Simulation summary

The ligand transfer F* + Hacac → acac* + HF, which hands acac to a top In atom (originally bonded to 6 F) on InF3(01-12) (1.17 nm² cell) was studied in r2SCAN+rVV10, where its O-In distance at the transition state (a bond that the reaction forms) equals 2.14 Å, its H-F distance at the transition state (a bond that the reaction forms) equals 0.97 Å, its H-O distance at the transition state (a bond that the reaction breaks) equals 1.95 Å, its F-In distance at the transition state (a bond that the reaction breaks, shorter of two) equals 2.21 Å, its F-In distance at the transition state (a bond that the reaction breaks, longer of two) equals 3.84 Å and its lower bound on the transition state's imaginary frequency equals 534 cm-1. Within r2SCAN-D4/SMD//B3LYP-D4, Si-O bond breaking by H3PO4(aq) plus H3O⁺(aq) in SiO2 modeled as a Si(OH)2F-OSi(OH)3 cluster (3 further explicit waters, etchant at 1 mol/L, its parts already together, associative path) (remark: this method missed its lab check) is found to have a Gibbs energy barrier at 25 °C (largest rise from the reactants or any minimum reached first) of 50.8 kJ/mol and a log10 of the Eyring rate per bond in s⁻¹ (25 °C, 1 mol/L of preassociated etchant) of 3.9.